Calculated properties

compound; symmetry; system; method; remark; result
TaWO4; P-6m2; Sb substituting for Ta, 1 in 4; optB88-vdW; doubtful: it includes the strain energy of another functional's geometry; substitution energy 6.8 eV
CdSb; Pbca; (001) surface, 4.3 Å film; DFT (PBEsol); -; ionization potential 4.5 eV
B2 ZnAu; Pm-3m; neutral Zn vacancy, 32-atom cell; DFT (PBEsol); -; density of states within about 0.4 eV of the Fermi level 0.247 states/eV per atom
YCI; -; Br-on-I substitution in a sheet, on 1 of 8 sublattice sites; AM05; doubtful: it includes the strain energy of another functional's geometry; substitution energy -0.6 eV